Computed values

We ran r²SCAN on Sr2As2O2TeSe2 (C2/m) (remark: doubtful: the cell and its end members may not have kept one structure) and found that its E$_{mix}$ (ref. Sr$_2$As$_2$O$_2$Te$_3$ and Sr$_2$As$_2$O$_2$Se$_3$, both C2/m) is 12.42 meV per atom.